{"formula": "Co at the (11-22)[1-100] symmetric tilt grain boundary in hcp Ru", "case": "substituting for Ru, 1.06 solute atoms per nm²", "xc": "r2SCAN", "remark": "the functionals differ on the solute's moment", "Co impurity moment [μB]": 1.65}
{"formula": "Co-decorated Σ7(321)/[-111] STGB in bcc-W", "case": "substitutional (W replaced), solute loading 2.66 atoms per nm²", "xc": "LDA", "remark": "the functionals differ on the solute's moment", "Co impurity moment [μB]": 0.00}